DFT results

Within GGA-PBEsol, Cd(Cu) in CuNO3 (copper(I) nitrate) (space group #167) (1 in 8) is found to have an optical reflectivity at a wavelength of 589 nm of 45.68 %, an optical constant n at 589 nm of 1.214, a k at 589 nm of 2.010, an optical constant n at 193 nm of 1.490 and a k at 193 nm of 0.717.

HfTaAl4 (space group #216) was studied in LDA, where its optical reflectivity at a wavelength of 589 nm equals 54.23 %, its optical constant n at 589 nm equals 4.031, its k at 589 nm equals 3.150, its optical constant n at 193 nm equals 1.341 and its k at 193 nm equals 2.755.

Hf3Zr2WSi6C12 (space group P31m) was studied in GGA-PBEsol, where its optical reflectivity at a wavelength of 589 nm equals 34.71 %, its optical constant n at 589 nm equals 3.420, its k at 589 nm equals 1.190, its optical constant n at 193 nm equals 2.356 and its k at 193 nm equals 2.401.

Within r²SCAN, WHfSiGe3 (space group #5) is found to have an optical reflectivity at a wavelength of 589 nm of 52.79 %, an optical constant n at 589 nm of 4.404, a k at 589 nm of 2.847, an optical constant n at 193 nm of 1.929 and a k at 193 nm of 3.167.

Ti4P5 (space group #87) was studied in GGA-PBEsol, where its optical reflectivity at a wavelength of 589 nm equals 49.97 %, its optical constant n at 589 nm equals 3.634, its k at 589 nm equals 2.753, its optical constant n at 193 nm equals 1.595 and its k at 193 nm equals 2.081.

PtSbAs (space group #198) was studied in TPSS, where its optical reflectivity at a wavelength of 589 nm equals 56.68 %, its optical constant n at 589 nm equals 5.389, its k at 589 nm equals 2.991, its optical constant n at 193 nm equals 1.429 and its k at 193 nm equals 2.409.

Ni3Ag5Au4In4 (space group #215) was studied in v2-sregTM, where its optical reflectivity at a wavelength of 589 nm equals 58.63 %, its optical constant n at 589 nm equals 2.282 and its k at 589 nm equals 3.360.

Within GGA-PBEsol, IrSn3Pb (space group #39) is found to have an optical reflectivity at a wavelength of 589 nm of 61.41 %, an optical constant n at 589 nm of 3.370, a k at 589 nm of 3.979, an optical constant n at 193 nm of 0.777 and a k at 193 nm of 2.353.

Within LDA, HfGa3 (space group #69) is found to have an optical reflectivity at a wavelength of 589 nm of 55.78 %, an optical constant n at 589 nm of 5.391, a k at 589 nm of 2.814, an optical constant n at 193 nm of 1.086 and a k at 193 nm of 2.752.

Within GGA-PBEsol, PtCoCu2Al4 (space group I4/mmm) is found to have an optical reflectivity at a wavelength of 589 nm of 50.82 %, an optical constant n at 589 nm of 3.324, a k at 589 nm of 2.888 and a k at 193 nm of 2.134.

Within r²SCAN, ZnPb3Se4 (space group #221) is found to have an optical reflectivity at a wavelength of 589 nm of 48.70 %, an optical constant n at 589 nm of 4.180, a k at 589 nm of 2.400, an optical constant n at 193 nm of 1.062 and a k at 193 nm of 1.601.

Within GGA-PBEsol, ZrTi3N4H4 (space group #107) is found to have an optical reflectivity at a wavelength of 589 nm of 40.98 %, an optical constant n at 589 nm of 4.262, a k at 589 nm of 1.095, an optical constant n at 193 nm of 2.154 and a k at 193 nm of 1.964.